GGA-PBEsol run on Al4Mo (space group Cm, no. 8), aluminum-site nickel (Ni_Al) (site 2 of 7), 1 of 24 replaced finished: a-axis length = 5.224 Å, lattice parameter b = 17.64 Å, c-axis length = 5.150 Å, mean dopant-site bond length (CN = 13) = 2.852 Å, change in average atomic volume = -1.174 %
PET-OMAD-S (machine-learned potential) run on HgSr2P2 (space group Cmc2_1, no. 36) finished: formation energy from the elements = -0.89 eV per atom